Calculated properties

Calculations on NaKCs2OAt2 [Immm, No. 71] with SG4 (remark: doubtful: the cell and its end members may not have kept one structure) yield a formation energy referenced to the I4/mmm phases of Cs2Na2OAt2 and Cs2K2OAt2 of -0.918 meV per atom.